Calculated properties

Crystal & Case & Method & Remark & Isotropic part of the ⁷⁵As hyperfine interaction [MHz] & Axial hyperfine interaction parameter b for ⁷⁵As (where A∥ = a + 2b) [MHz] \\
\hline
GaAs & titanium interstitial, charge +2, spin 1, about C3v symmetry, nucleus: As with 4 Ga at 2.48 to 2.52 Å and 1 Ti at 2.87 Å, 2.87 Å from the atom with the most spin, mean of 3 alike & DD-PBE0 on HSE06 geometries & the isotropic part lacks core polarization & 2.50 & 11.6 \\